Simulation summary

Q: What does PET-OMAD-S (machine-learned potential) give for Ti2GaSb3 [P-4m2]?
A: The lowest zone-centre optic mode frequency (negative when imaginary) is 83.45 cm-1.